{"compound": "CeNbO4", "space_group": "C2/c", "method": "r2SCAN+U", "magnetic moment at the Ce site [Bohr magnetons]": 0.94}
{"compound": "K2Fe(HPO4)(H2PO4)F2", "space_group": "P21", "method": "r2SCAN+U", "magnetic moment at the Fe site [Bohr magnetons]": 4.07}
{"compound": "EuO₈P₂Sn", "space_group": "C2/m", "method": "r2SCAN", "magnetic moment at the Eu site [Bohr magnetons]": 6.80}
{"compound": "Eu5Cr2O12", "space_group": "C2/m", "method": "r2SCAN", "magnetic moment at the Cr site [Bohr magnetons]": 1.37}